First-principles data

At the r2SCAN+rVV10 level, Sn3Te2Se (P-3m1) shows a density of 6.39 g/cm³, an energy above competing phases of 19 meV/atom, a cohesive energy of 3.35 eV/atom and a states at Fermi level of 0.01 per eV per atom.

At the r2SCAN+U level, Fe12SbO4(PO4)7 (P1) shows a density of 4.07 g/cm³ and an energy above competing phases of 33 meV/atom.

According to r²SCAN, SrCu2Si (Pmmn) has a density of 5.18 g/cm³, a cohesive energy of 3.87 eV/atom and a states at Fermi level of 0.28 per eV per atom.

According to r2SCAN+rVV10, Cu6Sn5 (C2/c) has a density of 8.46 g/cm³, an energy above competing phases of 7 meV/atom, a cohesive energy of 3.84 eV/atom and a states at Fermi level of 0.30 per eV per atom. Measurements on Cu6Sn5 (η, P63/mmc) find a density of 8.28 g/cm³ (298 K).

At the r²SCAN level, Lu3Ga5O12 (Ia-3d) shows a density of 7.85 g/cm³, an energy above competing phases of -24 meV/atom and a cohesive energy of 5.85 eV/atom.

At the r²SCAN level, Y2HfN3 (Immm) shows a density of 8.22 g/cm³, an energy above competing phases of 22 meV/atom, a cohesive energy of 6.79 eV/atom and a states at Fermi level of 0.18 per eV per atom.

According to r²SCAN, Zr14N19 (C2/m) has a density of 5.80 g/cm³, an energy above competing phases of 47 meV/atom, a cohesive energy of 6.91 eV/atom and a states at Fermi level of 0.07 per eV per atom.

At the r2SCAN+rVV10 level, ScTiSb (P-62m) shows a density of 5.66 g/cm³, an energy above competing phases of 64 meV/atom, a cohesive energy of 4.74 eV/atom and a states at Fermi level of 0.13 per eV per atom.

According to r²SCAN, Li4Ir7As6 (Im-3m) has a density of 11.84 g/cm³, an energy above competing phases of -26 meV/atom, a cohesive energy of 4.83 eV/atom and a states at Fermi level of 0.28 per eV per atom.

According to r2SCAN+rVV10, RbScTe2 (P-3m1) has a density of 4.73 g/cm³, an energy above competing phases of 15 meV/atom and a cohesive energy of 3.97 eV/atom.

According to r²SCAN, Ti47RuBeGe47 (Pm) has a density of 6.30 g/cm³, an energy above competing phases of 56 meV/atom, a cohesive energy of 4.90 eV/atom and a states at Fermi level of 0.31 per eV per atom.

At the PBEsol level, NaCo3O6 (C2/m) shows a density of 4.37 g/cm³, an energy above competing phases of -4 meV/atom and a states at Fermi level of 0.75 per eV per atom.

According to r2SCAN+rVV10, AsTeS2 (P1) has a density of 3.81 g/cm³, an energy above competing phases of 63 meV/atom and a cohesive energy of 2.97 eV/atom.

At the r²SCAN level, Sc3Ti13C8 (P-3m1) shows a density of 4.28 g/cm³, an energy above competing phases of 51 meV/atom, a cohesive energy of 6.28 eV/atom and a states at Fermi level of 0.48 per eV per atom.

According to r²SCAN, Lu2CrO6 (Pc) has a density of 7.46 g/cm³, an energy above competing phases of -8 meV/atom and a cohesive energy of 6.22 eV/atom.

According to r2SCAN+rVV10, LiCd2AlS4 (P21) has a density of 3.63 g/cm³, an energy above competing phases of 56 meV/atom and a cohesive energy of 3.61 eV/atom.

At the r2SCAN+rVV10 level, V14Mo14O76Te (P1) shows a density of 4.10 g/cm³, an energy above competing phases of 97 meV/atom and a cohesive energy of 5.73 eV/atom.

At the r²SCAN level, ZrMnGe (Pnma) shows a density of 7.10 g/cm³, an energy above competing phases of 6 meV/atom, a cohesive energy of 4.97 eV/atom and a states at Fermi level of 0.26 per eV per atom.

According to r²SCAN, Ba3Ta4O12 (P4/mmm) has a density of 8.34 g/cm³, an energy above competing phases of 24 meV/atom, a cohesive energy of 7.00 eV/atom and a states at Fermi level of 0.19 per eV per atom.

According to r²SCAN, CaB2O4 (Pbcn) has a density of 2.71 g/cm³, an energy above competing phases of 22 meV/atom and a cohesive energy of 6.60 eV/atom. Experimentally, it has a density of 2.7 g/cm³ (orthorhombic).

At the r²SCAN level, Ca2AlTaO6 (P21/c) shows a density of 5.77 g/cm³, an energy above competing phases of -31 meV/atom and a cohesive energy of 6.64 eV/atom.

At the r²SCAN level, ScZr4N (C2/c) shows a density of 5.83 g/cm³, an energy above competing phases of 69 meV/atom, a cohesive energy of 5.92 eV/atom and a states at Fermi level of 0.87 per eV per atom.

At the r2SCAN+rVV10 level, KScTe2 (R-3m) shows a density of 4.41 g/cm³, an energy above competing phases of -85 meV/atom and a cohesive energy of 4.02 eV/atom.

According to r²SCAN, NiSe (R3m) has a density of 7.11 g/cm³, an energy above competing phases of 16 meV/atom, a cohesive energy of 3.91 eV/atom and a states at Fermi level of 0.42 per eV per atom. As measured, NiSe (R3m) has a density of 7.114 g/cm³ (γ, millerite type, powder, X-ray). As measured, NiSe (phase not stated) has a cohesive energy of 728 kJ/mol (heats of formation).